* NbMo$_{4}$ReSi$_{2}$ (P-4m2): DFT (r2SCAN) bulk modulus 266 GPa
* Gd$_{5}$IrSb$_{4}$ (I4/m): r²SCAN+rVV10 bulk modulus 69 GPa